According to r²SCAN+rVV10, Bi₂MoO₆(100) [Pca2₁] covered by ZnSe(110) [F-43m] has a work of separation of 0.689 J/m², a shortest distance across of 1.99 Å and an interface dipole of 0.763 eV.
According to r²SCAN+rVV10, Pt(001) on HfO2(111) (baddeleyite structure) has a spacing of 1.78 Å.